We ran TM on the Mg-Ag-In compound MgAg2In [Fm-3m] and found that its volume per atom is 18 Å3/atom.
We ran DFT (PBEsol) on LaScSe2 [R3m] (remark: doubtful) and found that its Drude ħω_p (ab-plane component) is 2.681 eV and its ħω_p,c is 1.958 eV.
When the Zr-Ag-Al compound ZrAgAl [Amm2] is calculated with mBEEF, the calculated energy band gap is 0.0 eV.
We ran vdW-DF2 on the Cr-Mn-Ga compound Cr3MnGa2 [P4mm] and found that its bulk elastic modulus is 164 GPa.
When the magnesium cadmium zinc oxide MgCdZnO3 [Cm] is calculated with DFT (PBEsol), the θD from elastic constants is 352.1 K.
When the Fe-Pd compound FePd3 [P4/mmm] is calculated with MACE-MPA-0 (machine-learned potential), the maximum zone-centre vibrational frequency of the computational cell is 206.7 cm-1.
We ran SG4 on the Mg-Sc-Sn compound Mg2ScSn [P4/mmm] (+1.2% biaxial strain in the (001) plane) and found that its density of electronic states g(E) within roughly 0.2 eV on either side of the Fermi level is 0.383 states/eV per atom, its average electron speed at the Fermi level is 6.335 10⁵ m/s, its E_strained − E_unstrained is 2.665 meV atom⁻¹ and its avg. in-plane stress (+ = tension) is 1.648 GPa.
We ran DFT (PBEsol) on the titanium tungsten antimonide Ti5WSb2 [P-4m2] and found that its minimum optical phonon frequency ω_min at the Γ point (imaginary modes negative) is 80.52 cm-1.